{"compound": "H interstitial near the m-ZrO2(001)/a-SiO2 interface", "system": "d = 6.3 Å from interface 1 into a-SiO2, bonding: 1 O (q = +1), 1 Si (q = -1)", "method": "HSE06", "remark": "one site in one model; its depth differs with its charge; this method missed its lab check", "ε(+1/-1) − E_VBM (monoclinic ZrO2) [eV]": 3.97, "energy of the monoclinic ZrO2 CBM above the (+1/-1) defect transition level [eV]": 1.24, "Fermi level above the amorphous SiO2 VBM at which charge states +1 and -1 have equal formation energy [eV]": 4.52, "conduction band minimum of amorphous SiO2 minus the (+1/-1) charge transition level [eV]": 2.95}